Simulation summary

[DFT (r2SCAN)] Ge DB with Ge_2O backbonding near the Al2O3/Ge(001) interface, 0.9 Å into the Ge from interface 1, the upper (001) face of Ge against Al2O3, total charge 0, reaction: Ge• + HCl → Ge-Cl + H (remark: one path at one site in one model; the released atom ends up bonded, not free; not checked against measurements): energy of the initial state with respect to the neutral dangling bond plus free HCl = 0.44 eV, transition-state energy, ETS, with the bare neutral dangling bond and HCl in the gas phase as the energy zero = 0.68 eV